Simulation summary

| compound | symmetry | method | result |
|---|---|---|---|
| RhCrO3 | R-3, #148 | r2SCAN+U | incompressibility 240 GPa |
| Ga2Sr3As2S2 | R-3m, #166 | r2SCAN | heat of formation -1.5 eV/atom |
| Rh6SrAs4 | P-6m2, #187 | r2SCAN | heat of formation -0.7 eV/atom |
| In2Cd2Te5 | C2, #5 | r2SCAN+rVV10 | heat of formation -0.5 eV/atom |